Simulation summary

crystal & symmetry & case & method & volume [A^3/atom] \\
\hline
rhombohedral ordered In$_{0.5}$Ga$_{0.5}$N & R$\bar{3}$m & at 1.5 GPa & vdW-DF-C09 & 11.2 \\